Computed values

compound	system	method	remark	intrinsic-atomic-orbital (IAO) charge of Al (ground state) [e]
Al2O3/In0.5Ga0.5As(110)	Al atom (bonded to 4 O at 1.75 to 1.96 Å and 1 As at 2.53 Å; 1.7 Å into the amorphous Al2O3 from the interface) in a stack	HSE06	one small model of the interface; the alloy is an ordered stand-in	1.14